Computed values

PET-MAD-S 1.6 (machine-learned potential) gives a neutral Th vacancy in ThAgPO (P4/nmm) (32-atom cell, from the pure elements) a formation enthalpy of 7.46 eV.
RPBE predicts that neutral lithium on the aluminum site in LiYAlSi2 (Imm2, orthorhombic) (35-atom cell, chemical potentials of the pure elements) (remark: doubtful: it includes the strain energy of another functional's geometry) has a formation enthalpy of 0.03 eV.
revTPSS gives neutral lead on the sulfur site in galena (PbS) (S-rich case, periodic cell with 54 atoms) (remark: doubtful: it includes the strain energy of another functional's geometry) a formation enthalpy of 4.58 eV.
DFT-r2SCAN gives a neutral vacancy on the hafnium sublattice (4-fold site) in Hf2SnSiO8 (I-4m2, tetragonal) (48-atom cell, chemical potentials of the pure elements) (remark: doubtful: it includes the strain energy of another functional's geometry) a formation enthalpy of 18.38 eV.
DFT-PBE gives a neutral vacancy on the tantalum sublattice in ferroelectric LiTaO3 (40-atom cell, chemical potentials of the pure elements) a formation enthalpy of 18.14 eV.
PET-MAD-S 1.6 (machine-learned potential) gives a neutral P-on-Nb antisite (site 7 of 8) in Nb8As3P5 (Cm) (32-atom cell, from the pure elements) a formation enthalpy of 3.69 eV.
DFT-PBEsol gives a neutral vacancy on the oxygen sublattice in rutile RuO2 (Ru-rich case, periodic cell with 24 atoms) a formation enthalpy of 2.24 eV.
MACE-MPA-0 (machine-learned potential) gives a neutral vacancy on the lithium sublattice in InLiO (P4/mmm, tetragonal) (24-atom cell, chemical potentials of the pure elements) a formation enthalpy of 2.60 eV.